Calculated properties

At the WC level, InGa2Al3As3P3 (P1, no. 1) (remark: doubtful: it includes the strain energy of another functional's geometry) shows an energy of mixing from InGa2Al3As6 and InGa2Al3P6 in the P1 structure of 7.014 meV/atom.